Simulation summary

- AuZn3 intermetallic [Pm-3m, cubic], on the lattice of AuNi3: r2SCAN+rVV10 density of states within about 0.2 eV of the Fermi energy 0.174 states/eV per atom, Fermi-surface average of vF 15.35 10⁵ m/s
- MgRaPH [P3m1, trigonal], -0.5% biaxial strain in the (0001) plane: r2SCAN meta-GGA ΔE vs. the undeformed cell 0.407 meV per atom, average in-plane stress (tensile positive) -0.576 GPa
- ZrNi2Si2 [I4/mmm], -1.2% biaxial strain in the (001) plane: r2SCAN+SOC density of states within about 0.2 eV of the Fermi energy 0.591 states/eV per atom, ΔE vs. the undeformed cell 3.090 meV per atom, average in-plane stress (tensile positive) -3.159 GPa
- PbHgSn4S2Te4 [Cm, monoclinic]: PET-OMat-S (machine-learned potential) atomic volume 32.0 Å³ per atom
- AuAgIr2Lu4C2 [I4/mmm, tetragonal]: HSE06 hybrid DFT density of states within about 0.2 eV of the Fermi energy 0.203 states/eV per atom
- MgF2 (magnesium fluoride) [Pa-3, cubic]: MN15-L calculated smallest direct gap 8.298 eV; vs experiment: MgF2 (P42/mnm): band gap 12.2 eV
- Sb3GaSe4Te2 [Cm, monoclinic]: rVV10 me* 0.30 m_0
- MoBr3 (molybdenum tribromide) [R-3c, rhombohedral]: HSE06 hybrid DFT (remark: not the ground state) wavenumber of the lowest-lying optical phonon at the Brillouin zone centre (negative if imaginary) 65.00 cm^-1